Within r²SCAN-D4//ωB97X-D3(BJ), the gas-phase dissociation CrO2H2 → CrO2H + H (remark: not checked against measurements; the double hybrid and the other functionals disagree) is found to have a BDE at 0 K of 2.34 eV. an interstitial H atom close to the interface between SiO$_2$ and Si(001) (model no. 2) (0.1 Å into the Si from interface 2, bonded to 2 Si at charge +1, bonded to 1 Si at charge -1) was studied in HSE06 hybrid DFT (remark: one site in one model; shallow levels aren't counted; includes a wider rearrangement of the stack; its depth differs with its charge), where its stable defect charge at E$_F$ − E$_V$ = 0, with E$_V$ that of Si equals 1 e and its q at E$_F$ = E$_{CBM}$ of Si equals -1 e.